Mg4PtRh in Cmmm by WC => calculated band gap 0.00 eV
intermetallic Pt3In in I4/mmm, +1.6% uniaxial strain along [110] by DFT-HSE06 => calculated band gap 0.00 eV [observed: unstrained Pt3In (Cu3Au type, Pm-3m): band gap 0 eV (a metal, no gap)]
Sc2GeCl2 in R-3m by vdW-DF3-opt2 => calculated band gap 0.00 eV
LaFCl2 in R3m, +1.5% uniaxial strain along [1-100] by vdW-DF2 => calculated band gap 3.48 eV